Simulation summary

Crystal	Case	Method	Remark	Result
amorphous indium gallium zinc oxide with an atomic ratio of In:Ga:Zn = 4:2:3	Zn atom (neighbours O at 1.96, 1.97, 1.97 and 1.98 Å; nearest metal Ga at 3.04 Å; 4.7 Å from the defect) at an O vacancy holding one H (charge 0; as H on metal; the missing O was bonded to 2 In and 2 Zn; nearest metals In at 1.9 Å, Zn at 2.2 Å, In at 2.3 Å, Zn at 2.3 Å and In at 3.3 Å)	HSE06 on r2SCAN geometries	not checked against measurements; a learned potential made the glass; the isotropic part lacks core polarization; this form is never the stable one in HSE06	isotropic ⁶⁷Zn hyperfine coupling 10.1 MHz; principal ⁶⁷Zn hyperfine value (smallest in size) 9.3 MHz; principal ⁶⁷Zn hyperfine value (middle in size) 9.8 MHz; principal ⁶⁷Zn hyperfine value (largest in size) 11.3 MHz
amorphous indium gallium zinc oxide with an atomic ratio of In:Ga:Zn = 1:3:6	metal with the most spin at an O vacancy holding one H (charge 0; with one electron trapped on metals)	LAK on r2SCAN geometries	not checked against measurements; a learned potential made the glass; the isotropic part lacks core polarization; such forms are almost never the stable ones; most sites may ionize in a larger cell	isotropic ⁶⁷Zn hyperfine coupling (highest of 8 sites where that is Zn) 456 MHz; scatter (1σ) of the isotropic ⁶⁷Zn hyperfine coupling (over 8 sites where that is Zn) 72 MHz